| Crystal | Space group | Theory | Bulk modulus [GPa] |
|---|---|---|---|
| W2CoNiSi2 | R-3m | SevenNet-l3i5 (machine-learned potential) | 164 |